Calculated properties

formula & symmetry & system & theory & remark & result \\
\hline
Ga$_{2}$Be$_{5}$N$_{2}$S$_{5}$ & R3m & - & DD-r2SCANH with spin-orbit coupling & - & DD-r²SCANH E$_{g}$(min. direct) − E$_{g}$(fundamental) 0.00 eV \\
(100) Bi$_{4}$Ba$_{3}$O$_{12}$ surface & Im$\bar{3}$m & - & r2SCAN & - & surface energy γ 0.73 J/m^2 \\
BiScTe2 & R-3m & (01-18) surface & r2SCAN & perhaps lowered by a distortion & surface energy γ 0.01 J/m^2 \\
Cd$_{2}$YBaLi$_{2}$NaSb$_{4}$ & P2$_{1}$/m & - & r2SCAN & - & atomic volume 27.6 Å3/atom \\
V$_{2}$BiSbO$_{8}$ & C2 & - & DD-r2SCANH with spin-orbit coupling & - & DD-r²SCANH E$_{g}$(min. direct) − E$_{g}$(fundamental) 0.23 eV \\
Sn$_{2}$GeRuS$_{4}$ & Cc & - & r2SCAN & - & atomic volume 21.7 Å3/atom \\
CuK$_{3}$O$_{2}$F$_{2}$ & Immm & - & r2SCAN+rVV10 & - & net magnetic moment μ 0.00 Bohr magnetons per atom \\
HgSr$_{2}$Ge & Fm$\bar{3}$m & - & r2SCAN & - & atomic volume 29.7 Å3/atom \\
(201) Mo$_{4}$C$_{3}$ surface & C2/m & - & LDA & - & WF 4.47 eV \\
MgCu$_{2}$SiSe$_{2}$S$_{2}$ & C2 & - & r2SCAN & - & theoretical minimum direct band gap 1.68 eV \\
nickel disulphide (NiS$_{2}$) & Fd$\bar{3}$m & - & r2SCAN+rVV10 & - & orientationally averaged coefficient of linear thermal expansion α$_{L}$ at 300 K from fully quasiharmonic r²SCAN calculations 4.8 ×10⁻⁶ K⁻¹; fraction of the positive contribution to thermal expansion canceled by modes with negative Grüneisen parameters at 300 K (dispersion-corrected r2SCAN) 1 % \\
Sr2RhVO6 & I4/m & - & r2SCAN & - & crystallographic density D$_{x}$ 6.08 g/cc; energy relative to competing phases 85 meV per atom; atomisation energy per atom 5.57 eV atom⁻¹ \\
SnInBiGeTe$_{6}$ & R3 & temperature: 300 & Boltzmann equation in r2SCAN+rVV10 & - & average lattice thermal conductivity at 300 K from the Boltzmann transport equation with r2SCAN 1.46 W/(m·K); minimum principal component of κ$_{ph}$(300 K) from the BTE at the r²SCAN level 0.73 W/(m·K); ratio of maximum to minimum directional lattice thermal conductivity at 300 K from the Boltzmann transport equation with the r2SCAN functional 2.51; mean relative spectral width of the phonon modes at 300 K from Boltzmann transport theory at the r²SCAN level 2.67 %; off-diagonal share of the lattice thermal conductivity at 300 K from r2SCAN Boltzmann transport 5.82 % \\
Na2Cd3SnO6 & Fddd & - & r2SCAN & - & atomic volume 12.5 Å3/atom \\
beta-oxovanadium(V) phosphate & - & element: O, hole: whole & r2SCAN, with a whole hole & - & O K-edge E$_{0}$ (first inflection, FCH) 530.3 eV; full-core-hole first-peak position in O 1s XAS 530.7 eV; σ$_{abs}$ at the first O K-edge XAS peak (FCH) 0.705 Mb; energy of the strongest O K-edge peak (full core hole) 537.8 eV \\
SiPF$_{7}$ & P2$_{1}$3 & - & r2SCAN & - & crystallographic density D$_{x}$ 2.23 g/cc; energy relative to competing phases 17 meV per atom; atomisation energy per atom 4.56 eV atom⁻¹ \\
Sc4SeS4 & C2/m & - & r2SCAN & - & atomic volume 20.3 Å3/atom \\
Al$_{4}$ZnAg & P6$_{3}$/mmc & - & r2SCAN & - & shear modulus of elasticity 35 GPa; Young's modulus 94 GPa \\
Ba$_{3}$Na$_{4}$Ge$_{2}$N$_{6}$ & C2/m & - & r2SCAN & - & atomic volume 16.6 Å3/atom \\
Hg$_{2}$K$_{2}$Sb$_{2}$Te$_{5}$Se & Pmn2$_{1}$ & - & r2SCAN & - & theoretical minimum direct band gap 1.09 eV \\
SnNiCu$_{2}$O$_{4}$ & P2/m & - & r2SCAN+U & - & crystallographic density D$_{x}$ 6.29 g/cc; energy relative to competing phases 20 meV per atom \\
Tl3PbZrSe4I & P41 & - & r2SCAN+rVV10 & - & net magnetic moment μ 0.00 Bohr magnetons per atom \\
(112) ordered Hf$_{0.5}$Ti$_{2.5}$Te surface & P$\bar{4}$m2 & - & r2SCAN+rVV10 & - & surface energy γ 1.38 J/m^2 \\
(110) Rh$_{5}$Al$_{3}$Mn$_{2}$Be$_{2}$Se$_{16}$ surface & P2/m & - & r2SCAN & may be polar & surface energy γ 0.66 J/m^2 \\
VMo3O11F & Pc & - & r2SCAN & - & shear modulus of elasticity 30 GPa; Young's modulus 72 GPa \\
Cd$_{2}$MgSb$_{2}$ & P4$_{2}$/nmc & temperature: 300 & r2SCAN & - & r2SCAN Boltzmann-transport lattice thermal conductivity κ$_{l}$ along the best-conducting direction at 300 K 0.74 W/(m·K); r2SCAN-BTE orientationally averaged lattice thermal conductivity at 300 K in the isotopically pure limit 0.70 W/(m·K); four-phonon contribution to the total scattering rate of heat-carrying phonons at 300 K (BTE, r2SCAN) 19.8 %; phonon MFP at 50% of cumulative κ$_{L}$ at 300 K from the Boltzmann transport equation with r2SCAN 20.7 nm; κ$_{L}$ along a at 300 K (BTE, r2SCAN) 0.74 W/(m·K); κ$_{L}$ along b at 300 K (r2SCAN, phonon BTE) 0.74 W/(m·K) \\
Ta$_{2}$Sc$_{2}$SrBa$_{3}$O$_{12}$ & Pn$\bar{3}$m & - & HSEsol & - & crystallographic density D$_{x}$ 7.08 g/cc; energy relative to competing phases 8 meV per atom \\
OsV$_{3}$N & Pm$\bar{3}$m & - & r2SCAN & - & bulk modulus B$_{0}$ 275 GPa \\
MnCuGd$_{2}$O$_{6}$ & P2$_{1}$/c & - & r2SCAN+U & the magnetic order is undecided & max. atomic moment 6.85 Bohr magnetons; magnetisation μ$_{0M}$ 1.75 T; magnitude of the spin polarization at the Fermi level 70 %; energy change from FM to the most stable non-FM ordering -19 meV per magnetic atom \\
(010) Ca$_{3}$As$_{2}$O$_{6}$ surface & P2$_{1}$/c & - & r2SCAN & - & ionisation energy 5.65 eV \\
AgSe & Pbca & - & r2SCAN & - & enthalpy of formation -0.08 eV atom⁻¹ \\
Tc5Si3 & Pbam & - & r2SCAN & - & enthalpy of formation -0.27 eV atom⁻¹ \\